Simulation summary

At the r2SCAN level, HfTa2C3 in Immm shows a net magnetic moment μ of 0.00 Bohr magnetons per atom.
According to r2SCAN, ScAuSi in P-6m2 has an E_f of -0.81 eV/atom.